Calculated properties

Calculations on ZrOTe in No. 129 with TASK yield a theoretical energy gap of 1.31 eV. With LDA, we obtain for BaIr2Cu in No. 8 a theoretical energy gap of 0.00 eV. With r2SCAN+SOC, we obtain for RuCuIr2 in No. 225 a theoretical energy gap of 0.00 eV. With RS-DDH, we obtain for YLuSi2O7 in No. 5 a theoretical energy gap of 7.95 eV. Calculations on SrPbCu2O2S2 in No. 156 with HSE03 yield a theoretical energy gap of 0.00 eV. Calculations on NbV2CN2 in No. 38 (using the NbMo2CN2 cell parameters) with SCAN yield a theoretical energy gap of 0.00 eV. Calculations on CaSr2Sb2 in P-3m1 with GW (G₀W₀@r2SCAN) yield a theoretical energy gap of 1.23 eV. Calculations on W3MoS5Se3 in No. 156 (+1.6% strain along the [11-20] axis, no transverse cell relaxation) with HSE06+D3(BJ) yield a theoretical energy gap of 0.96 eV. Calculations on Al8P4As3Sb in No. 156 (-2.25% uniaxial deformation along [11-20]) with HSE06 yield a theoretical energy gap of 0.63 eV. With PBEsol+D3, we obtain for Mg4HgZnTe6 in No. 156 a theoretical energy gap of 0.67 eV. Calculations on LuNi4Al in No. 216 with LDA (VWN) yield a theoretical energy gap of 0.00 eV. With r2SCAN, we obtain for InGa3NP2As in No. 25 (+3% equibiaxial strain in (001)) a theoretical energy gap of 0.36 eV. Calculations on SrCa2Mg6Sb6 in No. 162 with HSE06 yield a theoretical energy gap of 1.42 eV. Calculations on YIn3O6 in No. 146 with HSEsol yield a theoretical energy gap of 3.63 eV. Calculations on Cu2SiS3 in No. 36 (-3% equibiaxial strain in (001)) with PBE0-1/3 yield a theoretical energy gap of 3.62 eV. In experiments on unstrained Cu2SiS3 (phase not stated), the band gap is 2.56 eV. Calculations on Rh10NiPt in No. 139 with rVV10 yield a theoretical energy gap of 0.00 eV.